| Crystal | Functional | Remark | Thermochemical onset at 0 K [eV] |
|---|---|---|---|
| the gas-phase dissociative electron attachment e⁻ + SeH(OtBu) → Se(OtBu) + H⁻ | r2SCAN-D4//ωB97X-D3(BJ) | not checked against measurements | 2.17 |